Formula & Symmetry & System & Functional & Result & measured \\
\hline
SrCa2H6 & P-3m1 & - & r²SCAN+rVV10, averaged at 300 K & avg. m$_h$* 0.33 m₀ & - \\
LiZnNb$_3$O$_9$ & Cc, #9 & - & r2SCAN & mean atomic volume 11.6 Å³/atom & - \\
Zn3BeS4 & Pmm2 & - & r2SCAN & magnetization M 0.00 μ_B/atom & - \\
CaMg$_2$As$_2$ & P-3m1, #164 & - & r2SCAN & ρ 3.40 g/cm³; energy relative to competing phases -107 meV atom⁻¹; cohesive energy (E$_{coh}$) 3.39 eV/atom & density = 3.4 g/cm³ (Al2CaSi2 type, X-ray density) \\
CaGa$_2$SiO$_6$ & C2, #5 & - & r2SCAN & effective hole mass m$_h$* along the direction of largest mass 8.68 m₀; energy separation between the highest and second-highest valence bands at the VBM k-point 0.45 eV; smallest vertical gap to the next band up among states near the conduction band edge 2.87 eV; smallest separation ΔE$_{min}$ to the next band for near-edge hole states 0.26 eV; energy of the lowest opposite-spin conduction state above the conduction band minimum 0.00 eV; energy separation between the VBM and the opposite-spin valence band edge 0.00 eV & - \\
NaBr & P6$_3$/mmc, #194 & - & r2SCAN & ρ 2.66 g/cm³; cohesive energy (E$_{coh}$) 2.95 eV/atom & NaBr (Fm-3m): cohesive energy = 581 kJ/mol (heats of formation); NaBr (cubic, Fm-3m): density = 3.202 g/cm³ (single crystal, 300 K) \\
KNa$_2$MgP & P4/nmm, #129 & - & r²SCAN+rVV10 & spectral width of the transparent region above the lowest plasmon frequency 0.33 eV; spectral width of the hyperbolic region 0.63 eV; metric chroma (C*) 15; perceptual lightness L* 64; a* -3; yellowness (b*) 14 & - \\
PbHgSiS4 & I-4 & - & HSE06 & mean atomic volume 23.9 Å³/atom & - \\
CsTaF6 & R-3 & gap: own, wavelength: 589, thickness: 500 & r²SCAN with independent particles and r²SCAN's gap & independent-particle electronic dielectric constant 2.38 & - \\
Pb$_2$(BO$_3$)F & Cm, #8 & - & HSE06 & high-frequency dielectric constant 3.31; lowest zone-center optical phonon frequency 56 1/cm; maximum zone-center phonon frequency with LO-TO splitting 1384 1/cm; mean infrared-active phonon frequency 89 1/cm & - \\
LiY2RuI2 & P-3m1 & - & r²SCAN+rVV10 & ρ 5.57 g/cm³; energy relative to competing phases 95 meV atom⁻¹; cohesive energy (E$_{coh}$) 4.21 eV/atom; DOS(E$_F$) 0.39 per eV per atom & - \\
NiCr$_2$Se$_2$S$_2$ & C2/m, #12 & - & HSE06 & calculated direct band gap 1.70 eV; ρ 5.14 g/cm³ & - \\
AgMnIO$_6$ & P312, #149 & transition: Curie & r²SCAN+U fit to orders & Curie-Weiss temperature from energy mapping 40 K; magnon bandwidth from energy mapping 10 meV; spin-wave stiffness constant from a fit to the energies of magnetic configurations 27 meV Å² & - \\
K6Au2SiO4 & F-43m & - & HSE06 & calculated direct band gap 2.62 eV & - \\
AlSnSbO$_6$ & P312, #149 & gap: HSE06, wavelength: 589, thickness: 500 & r²SCAN with independent particles and HSE06's gap, at long wavelengths & index of refraction n(λ → ∞) at the independent-particle level 1.91; Δn(ω→0) in the IPA 0.054 & - \\
Hg2SCN & P-1 & - & r²SCAN+D4 & lowest zone-center optical phonon frequency 23 1/cm; maximum zone-center phonon frequency with LO-TO splitting 2153 1/cm & - \\